Q: What does HSE06-D3(BJ)//r²SCAN+rVV10 give for the reaction La(Me2amd)* + 2 Cl* → La vacancy + LaCl2(Me2amd)(g) (Me2amd = N,N'-dimethylacetamidinate) at a top La atom (originally bonded to 8 Cl) on (10-10) LaCl3 (A = 1.96 nm² per surface cell) (remark: not checked against measurements)?
A: The etch product desorption energy is 4.70 eV.